W3MoC4 in Amm2 / MACE-MPA-0 (machine-learned potential) / shear modulus (Hill average) 227.4 GPa / Young's modulus (Hill average) 585.5 GPa
orthorhombic Sr₂Pt₅Mg₅ in Amm2, orthorhombic / PET-OMAD-S (machine-learned potential) / shear modulus (Hill average) 33.74 GPa / Young's modulus (Hill average) 88.35 GPa
tetragonal InY₂AlN₄ in P4̄m2, tetragonal / MACE-MPA-0 (machine-learned potential) / shear modulus (Hill average) 53.17 GPa / Young's modulus (Hill average) 139.9 GPa / elastic constant C11 226.8 GPa / elastic constant C12 125.4 GPa / elastic constant C13 83.79 GPa / elastic constant C33 146.9 GPa
hexagonal InScO₃ in P6₃/mmc, hexagonal / PBEsol / shear modulus (Hill average) 60.86 GPa / Young's modulus (Hill average) 162.6 GPa / elastic constant C11 265.1 GPa / elastic constant C12 171.8 GPa / elastic constant C13 93.94 GPa
rhombohedral MnAl₂B₆ in R3̄m, rhombohedral / MACE-MPA-0 (machine-learned potential) / shear modulus (Hill average) 92.67 GPa / Young's modulus (Hill average) 247.3 GPa / elastic constant C11 471.6 GPa / elastic constant C12 208.7 GPa / elastic constant C13 141.2 GPa / elastic constant C33 356.0 GPa
InGaAs2 in P-4m2, on the lattice of InGaSb2 / r2SCAN / shear modulus (Hill average) 24.62 GPa / Young's modulus (Hill average) 49.50 GPa / elastic constant C11 50.35 GPa / elastic constant C12 -3.82 GPa / elastic constant C13 2.56 GPa / elastic constant C33 46.82 GPa
cubic Rb₂WCl₆ in Fm3̄m, cubic / PET-OMAD-S (machine-learned potential) / shear modulus (Hill average) 8.53 GPa / Young's modulus (Hill average) 21.03 GPa / elastic constant C11 21.09 GPa / elastic constant C12 9.17 GPa / elastic constant C44 10.84 GPa / Poisson's ratio (Hill average) 0.233
Nb2Mo2CP3 in P3m1 / PET-MAD-S 1.6 (machine-learned potential) / shear modulus (Hill average) 134.6 GPa / Young's modulus (Hill average) 329.6 GPa / elastic constant C11 323.1 GPa / elastic constant C12 106.4 GPa / elastic constant C13 129.2 GPa / elastic constant C33 446.3 GPa
Na4LiH5 in I4/mmm / PET-MAD-S 1.6 (machine-learned potential) / shear modulus (Hill average) 23.06 GPa / Young's modulus (Hill average) 51.18 GPa / elastic constant C11 53.58 GPa / elastic constant C12 3.72 GPa / elastic constant C13 8.09 GPa / elastic constant C33 49.70 GPa
trigonal Ti₂NbN₃ in P3̄m1, trigonal / PET-OMat-S (machine-learned potential) / shear modulus (Hill average) 130.9 GPa / Young's modulus (Hill average) 338.3 GPa / elastic constant C11 433.4 GPa / elastic constant C12 161.4 GPa / elastic constant C13 211.5 GPa / elastic constant C33 399.6 GPa
tetragonal In₃AlP₄ in P4̄m2, tetragonal / PET-OMAD-S+D3(BJ) (machine-learned potential) / shear modulus (Hill average) 32.40 GPa / Young's modulus (Hill average) 84.81 GPa / elastic constant C11 124.9 GPa / elastic constant C12 37.07 GPa / elastic constant C13 60.40 GPa / elastic constant C33 100.0 GPa
beta-Sn₃N₄ in P6₃/m, hexagonal / r2SCAN / shear modulus (Hill average) 38.41 GPa / Young's modulus (Hill average) 104.6 GPa / elastic constant C11 165.7 GPa / elastic constant C12 113.0 GPa / elastic constant C13 78.02 GPa [measured: Sn3N4 (γ, spinel, Fd-3m): shear modulus 64 GPa (nanoindentation)]